DFT results

GGA-PBEsol run on MgZn5O6 in P3m1, #156 finished: theoretical smallest direct gap = 0.970 eV
B3LYP run on K2PtBr4 in P4/mmm, +1.6% biaxial strain in the (001) plane finished: theoretical smallest direct gap = 3.169 eV